According to r2SCAN+rVV10, a free-standing (101) film of 8 cation layers cut from polar orthorhombic (Pca21) Hf0.5Zr0.5O2 (polar axis c, Hf and Zr in alternate planes, 1×2 cell, with 1 × (OH⁻ added on the positive face and H⁺ added on the negative face) per 74 Å² cell) (remark: not checked against measurements) has an effective coordination number (ECN) in cation layer 7, counting from the positively polarised face of 6.4 and an effective coordination number (ECN) in cation layer 8, counting from the positively polarised face of 5.2.
At the r2SCAN+rVV10 level, a Pca2_1 HfO2 (001) slab in vacuum (8 cation layers) (polar axis c, with 1 × (F⁻ added on the positive face and O replaced by F on the negative face) per 26 Å² cell) (remark: not checked against measurements) shows an effective coordination number (ECN) in cation layer 7, counting from the positively polarised face of 6.7 and an effective coordination number (ECN) in cation layer 8, counting from the positively polarised face of 5.8.